{"compound": "gaseous Ge(OH)4⁺", "system": "doublet, cation of: tetrahydroxygermane", "method": "ωB97X-D3(BJ)", "energy of zero-point vibrations [eV]": 1.494}
{"compound": "the reaction Ru(PF2)(PF3)* → Ru(PF3)* + PF2* on Ru(0001)", "method": "RPBE//rev-vdW-DF2", "E_TS − E_IS, with the adsorbed reactant as initial state [eV]": 0.66}
{"compound": "gaseous TiCl3(OAc)", "system": "name: (acetato)trichlorotitanium", "method": "ωB97M-V//ωB97X-D3(BJ)", "remark": "not checked against measurements", "vertical ionization potential [eV]": 11.16, "AIE [eV]": 10.22, "EA_v [eV]": 2.32, "EA_ad [eV]": 2.90, "vertical electron detachment energy of the anion [eV]": 3.38}
{"compound": "decomposition of chemisorbed or physisorbed AlClI to surface-bound AlI and Cl on Al/Ni-terminated NiAl(110)", "method": "rev-vdW-DF2", "remark": "this method puts whole depositions too far uphill", "reaction energy relative to isolated adsorbed species, without coadsorbate interactions [eV]": 0.44}
{"compound": "monoclinic ZrO2(001) with a bridging hydroxyl coverage of 7.5 OH/nm²", "system": "reaction O-H* + O-Hf(NEtMe)3* → (O)2Hf(NEtMe)2* + HNEtMe (later ligand exchange; following O-H* + Hf(NEtMe)4 → O-Hf(NEtMe)3* + HNEtMe; the grafted Hf is bonded to two O and one OH of the surface), 1.07 nm² simulation cell", "method": "transition-state theory on RPBE//r2SCAN+rVV10", "remark": "r2SCAN+rVV10 missed its lab check on barriers", "log10 of the rate coefficient for crossing the barrier, in s⁻¹, at 100 °C": 10.5, "log10 of the rate coefficient for crossing the barrier, in s⁻¹, at 200 °C": 11.0, "log10 of the rate coefficient for crossing the barrier, in s⁻¹, at 300 °C": 11.3, "log10 of the rate coefficient for crossing the barrier, in s⁻¹, at 400 °C": 11.6}
{"compound": "InGaZnO4", "space_group": "P2/m", "system": "Al on Ga's site next to N on O's site, Ga and Zn ordered in rows, charge +2, spin 1/2, on the O site with 2 Ga and 2 Zn at a mean 1.99 Å, about Cs symmetry, nucleus: O with 1 N at 1.37 Å, 1 Al at 2.04 Å and 1 In at 2.23 Å, 1.37 Å from the atom with the most spin", "method": "r2SCAN on HSE06 geometries", "remark": "in a test radical the isotropic part was over 25% off the all-electron value", "¹⁷O A_iso [MHz]": -48.2, "electron–nuclear dipolar coupling constant T for ¹⁷O (A∥ = A_iso + 2T) [MHz]": -55.8}
{"compound": "initially clean Al(110) after adsorption of 1.1 I atoms per nm²", "system": "in-plane supercell area: 0.90 nm2", "method": "r2SCAN+rVV10", "remark": "this method missed its lab check on level shifts", "vacuum level relative to the Fermi level [eV]": 4.28, "work function shift with respect to the unmodified surface [eV]": 0.10}
{"compound": "amorphous ternary oxide containing indium and gallium in a mole ratio of 1 to 5", "system": "H atom (neighbours Ga at 1.65 Å (which has 4 O), In at 2.04 Å (5 O); nearest O at 2.53 and 2.54 Å) at an O vacancy holding one H (charge 0; as H on metal; the missing O was bonded to 1 In and 3 Ga; nearest metals Ga at 1.9 Å, Ga at 2.1 Å, In at 2.3 Å, Ga at 2.3 Å and In at 3.5 Å)", "method": "HSE06 on r2SCAN geometries", "remark": "not checked against measurements; a learned potential made the glass; it may ionize in a larger cell; this form is never the stable one in HSE06", "¹H isotropic hyperfine coupling constant [MHz]": 46.5, "¹H hyperfine coupling tensor principal component (smallest in magnitude) [MHz]": 43.0, "principal value of A(¹H) with the second-largest magnitude [MHz]": 44.4, "largest-magnitude principal value of the ¹H hyperfine tensor [MHz]": 52.2}
{"compound": "Ge(110) with adsorbed H covering the rest of the surface", "system": "band of the symmetric Si-Cl stretch of Cl bonded to Si (one mode per cell) at the reacting site after the step SiH2Cl2(g) → SiHCl2* + H* (at two bonded surface atoms (bare Ge and bare Ge)), slab model with a cell area of 1.4 nm²", "method": "rev-vdW-DF2", "remark": "the product may have lower forms", "mean internuclear distance r of the bonds taking part in the stretch [Å]": 2.074}
{"compound": "the reaction CHCHCHCHCCH* → CHCCHCHCCH* + H* on Mo(111)", "method": "RPBE//rev-vdW-DF2", "remark": "not checked against measurements", "reaction energy relative to isolated adsorbed species, without coadsorbate interactions [eV]": -0.81}
{"compound": "clean MgO(100) surface", "system": "surface Mg atom (bonded to 5 O, and to O of the adsorbate; 0.1 Å above the adsorbate-free surface's top heavy atom; one of 2 alike) beside intact adsorbed acetylacetone (enol), θ = 0.71 nm⁻²", "method": "r2SCAN+rVV10", "remark": "at best metastable, as a reacted form is lower", "min. Mg-O bond distance [Å]": 2.10, "d_max(Mg–O) [Å]": 2.17, "magnesium–oxygen bond distance to the adsorbate [Å]": 2.24}
{"compound": "wurtzite AlN with Li on 4.17% of the cation sites and P on 4.17% of the cation sites", "system": "stress-free, one quasi-random Al44Li2P2N48 cell", "method": "DFT-HSE06", "remark": "not checked against measurements", "unit-cell parameter a [Å]": 3.099, "unit-cell parameter c [Å]": 4.960}